First-principles data

| compound | symmetry | case | measured | theory | remark | result |
|---|---|---|---|---|---|---|
| Sr3CaN2H2 | R-3m | - | - | PBEsol | - | elastic Debye temperature 386.7 K; highest zone-centre vibration of the computed cell 764.6 cm⁻¹ |
| BaPdZn$_{2}$ | Cmcm | (001) surface, 11.3 Å thick film | - | HSE06 | - | density of states within about 0.2 eV of the Fermi level 0.405 states/eV per atom |
| Zr$_{2}$Pd$_{2}$Cu$_{2}$GaAl | P$\bar{4}$m2 | - | - | PBEsol | - | elastic constant C33 173.5 GPa; elastic constant C44 49.94 GPa; Poisson's ratio (Hill average) 0.407 |
| ScGe$_{2}$BiSe$_{5}$ | P3m1 | $\mathrm{Ag_{Ge}}$ (site 2 of 2), 1/8 substitution | - | LDA | - | density of states within about 0.4 eV of the Fermi level 0.167 states/eV per atom |
| WAlO$_{4}$ | Cmmm | $\mathrm{Sb_{W}}$, 1/4 substitution | - | MS2 | doubtful: the average over energy may be far from the value at the Fermi level itself, and can even change the other way | density of states within about 0.4 eV of the Fermi level 0.247 states/eV per atom |
| CrMnFeNi$_{5}$ | Immm | - | - | PET-OMat-S (machine-learned potential) | - | energy of formation -0.05 eV per atom |
| Ta$_{4}$NbMo$_{5}$ | P4/mmm | - | - | MACE-MPA-0 (machine-learned potential) | - | energy of formation -0.18 eV per atom |
| Pb3SSeTe(100) | C2/m, no. 12 | 19.5 Å film | - | r²SCAN | - | surface energy 0.34 J/m² |
| BaZnInGa$_{2}$ | Imm2 | - | - | r2SCAN+SOC | - | volume 23.8 Å³ per atom |
| rock-salt ScN | Fm-3m | Cd substituting for Sc, 1 in 27 | - | PBEsol | - | density of states within about 0.4 eV of the Fermi level 0.133 states/eV per atom |
| columbium | - | (001)-oriented film, t ≈ 14 Å, outermost Nb atoms replaced with Ta | - | HSE06 | - | density of states within about 0.2 eV of the Fermi level 0.911 states/eV per atom |
| Mo$_{2}$CrWMn$_{2}$Al$_{2}$ | P$\bar{4}$m2 | - | - | LDA | - | density of states within about 0.4 eV of the Fermi level 1.037 states/eV per atom; spin polarisation near the Fermi level -7.98 %; largest spin moment on one atom 1.218 μB |
| K$_{2}$NaIrCl$_{6}$ | I4/m | neutral $\mathrm{Vac_{K}}$, 30 atoms/cell | - | optB88-vdW | - | net spin moment of the cell 0.993 μB; largest spin moment on one atom 0.263 μB |
| SrCF | C2/m | $\mathrm{B_{C}}$, 1/8 substitution | - | r²SCAN | - | computed widest gap near the Fermi level 1.850 eV; computed gap between filled and empty levels 1.850 eV |
| Ba$_{2}$MgGa$_{4}$Al$_{3}$ | P$\bar{4}$m2 | - | - | HSE06 | - | density of states within about 0.4 eV of the Fermi level 0.259 states/eV per atom |
| BaIn | Cmcm | (010) surface, 18.7 Å thick film | - | SG4 | doubtful: it includes the strain energy of another functional's geometry | surface energy 0.40 J/m² |
| wolframite-type gallium orthotantalate | P2/c | (001) surface, 12.4 Å thick film | - | PBEsol | - | electron affinity 3.96 eV |
| BaPbHgO$_{2}$Br$_{2}$ | Cm | - | - | PBEsol | doubtful | hole mass (harmonic mean over directions) 2.918 m_e |
| Cs$_{2}$TaClBr$_{5}$ | I4mm | $\mathrm{S_{Cl}}$, 1/4 substitution | - | PBEsol | - | substitution energy 0.32 eV |
| Ge2Si2C | Cm | neutral C vacancy (site 1 of 2), 50-atom cell | - | r²SCAN | - | density of states within about 0.4 eV of the Fermi level 0.098 states/eV per atom |
| Hf$_{3}$Zr$_{3}$CN$_{3}$ | P1 | $\mathrm{Sn_{Zr}}$ (next to 2 C and 4 N), 1/9 substitution | - | HSE06 | - | density of states within about 0.4 eV of the Fermi level 0.351 states/eV per atom |
| InAlP$_{2}$ | Pmm2 | neutral $\mathrm{Vac_{Al}}$ (site 3 of 3), 24-atom supercell, elemental reference states | - | MACE-MPA-0 (machine-learned potential) | - | defect formation energy 4.20 eV |
| SrZnSn$_{2}$ | P2$_{1}$/m | (010) surface, 13.5 Å thick film | - | r²SCAN | - | density of states within about 0.2 eV of the Fermi level 0.303 states/eV per atom |
| yttrium vanadate | I4$_{1}$/amd | $\mathrm{Ni_{V}}$, 1/8 substitution | - | LDA | doubtful: it includes the strain energy of another functional's geometry | substitution energy 9.61 eV |
| tetragonal zircon bismuth orthovanadate | I4$_{1}$/amd | $\mathrm{H_{O}}$, 1/24 substitution | - | r2SCAN+rVV10 | - | net spin moment of the cell 1 μB; largest spin moment on one atom 0.684 μB |
| SrHgO$_{2}$ | R$\bar{3}$m | - | - | PBEsol | - | energy of formation -1.77 eV per atom |
| Sr$_{2}$Pd$_{4}$Zn$_{5}$ | Fmmm | neutral $\mathrm{Vac_{Zn}}$ (site 2 of 3), 33-atom supercell, elemental reference states | - | PET-OMAD-S (machine-learned potential) | - | defect formation energy 1.34 eV |
| PtPd$_{2}$Ag$_{6}$ | C2/m | $\mathrm{Au_{Ag}}$ (next to 8 Ag, 1 Pd and 3 Pt), Au doping level: 8.33% | - | PBEsol | - | density of states within about 0.4 eV of the Fermi level 0.349 states/eV per atom |
| Ag6Cu | I4/mmm | neutral N interstitial, 35-atom cell | - | LDA | - | density of states within about 0.4 eV of the Fermi level 0.278 states/eV per atom |
| magnesium titanium trioxide | P$\bar{1}$ | (100) surface, 20.1 Å thick film | bulk MgTiO3 (R-3): band gap = 3.7 eV (298 K) | HSE06 | - | computed band gap 5.26 eV |
| La2W2O9 | P-1 | Ge substituting for W (5-fold site), 1 in 4 | - | r²SCAN | doubtful: two programs disagree under PBEsol | substitution energy 6.38 eV |
| plumbous oxide | P6$_{3}$mc | two-dimensional structure, 1 layer thick | - | rVV10 | - | electron affinity 2.42 eV |